| Compound | Symmetry | Case | Functional | Remark | d_min(Zn-Te) at the Te core [angstrom] | Length of the most extended zinc–tellurium bond at the tellurium core [angstrom] |
|---|---|---|---|---|---|---|
| zinc telluride ZnTe | F-43m | 90-degree Shockley partial, Burgers vector 1/6⟨112⟩, line along ⟨110⟩, glide plane (111), core structure: glide set, unreconstructed, dipole array with cores 20 Å apart | r2SCAN | not checked against measurements | 2.56 | 2.80 |